Simulation summary

Compound; Case; Functional; Remark; Result
rocksalt MgO; zinc interstitial (Zn_{i}), net charge +2 per defect, number density 1 x 10^20/cm^3, scattering by free charge carriers excluded; r²SCAN + T-matrix and Boltzmann transport; "this method missed its lab check on dopants that give free carriers; the defect's scattering is probably a little low"; lattice thermal conductivity at 300 K with defect scattering from force-constant changes only (defect mass neglected) 32.6 W/mK
bare Mo(110); "reaction Hf(NMe2)4 → C8H23HfN4* + H* (by C-H scission; Hf(NMe2)4 = tetrakis(dimethylamido)hafnium) at a full inhibitor layer of butanal (bound by butanal → C4H7O* + ½ H2; 5.9 per nm²), less one molecule per cell,, 1.54 nm² cell, gas at 10 Pa"; transition-state theory on r²SCAN+rVV10; "not checked against measurements; a product has no bond to the surface, and might desorb; assumes that the H is carried off; with estimated vibrations"; "log10 of the site-normalised net rate (s⁻¹) at 150 °C, parallel reactions not considered -21.5; log10 of the site-normalised net rate (s⁻¹) at 250 °C, parallel reactions not considered -18.5; log10 of the site-normalised net rate (s⁻¹) at 350 °C, parallel reactions not considered -16.5"
MnP-type NiSi; phosphorus on the silicon site (P_{Si}); GGA-PBEsol; not checked against measurements; "ΔEf at a hydrostatic volume change ΔV/V0 = -1.5% -6 meV; ΔEf at a hydrostatic volume change ΔV/V0 = +1.5% 6 meV; formation energy shift under -2% in-plane biaxial strain on (001) 2 meV; formation energy shift under +2% in-plane biaxial strain on (001) 2 meV; change in defect formation energy at -1% strain under uniaxial stress along [100] 0 meV; change in defect formation energy at +1% strain under uniaxial stress along [100] 0 meV"
zincblende GaSb; lanthanum on the gallium site (La_{Ga}); HSE; -; "closest lanthanum–antimony distance, charge state +2 3.08 Å; distance of the La atom from the lattice site, charge +2 1.35 Å; closest lanthanum–antimony distance, charge state 0 2.97 Å; distance of the La atom from the lattice site, charge 0 1.73 Å"
single gas-phase pair of neutral Ge and Br atoms; classical trajectories on the repulsive branch of the lowest potential curve found, at the stated c.m. energy; scalar-relativistic Hartree-Fock; not checked against measurements; "cross section for momentum transfer at an energy of 100 eV 4.15 Å²; cross section for momentum transfer at an energy of 300 eV 2.51 Å²; cross section for momentum transfer at an energy of 1000 eV 1.39 Å²; cross section for momentum transfer at an energy of 3000 eV 0.724 Å²"
amorphous 10:1:1 indium-gallium-zinc oxide; In atom (bonded to 6 O at 2.07 to 2.33 Å), pristine structure from quench run 1; HSE06 on r²SCAN geometries; "such values missed their lab check, which had only other elements; a learned potential made the glass"; indium-115 quadrupolar coupling C_Q 160 MHz
the gas-phase reaction BiI3 + H2O → BiI2(OH) + HI; -; transition-state theory on ωB97M(2)//ωB97M-V; "not checked against measurements; the saddle lies below the separated products; the barrier from the reactants' complex may be much higher"; "log10 of the reaction frequency per molecule (s⁻¹) in 100 Pa of co-reactant at 200 °C -5.8; log10 of the reaction frequency per molecule (s⁻¹) in 100 Pa of co-reactant at 300 °C -4.3; log10 of the reaction frequency per molecule (s⁻¹) in 100 Pa of co-reactant at 400 °C -3.2"
process TiCl3I(g) + e⁻ → TiCl2I(g) + Cl⁺(g) + 2e⁻; -; ωB97M-V//ωB97X-D3(BJ); not checked against measurements; thermochemical onset at 0 K 16.59 eV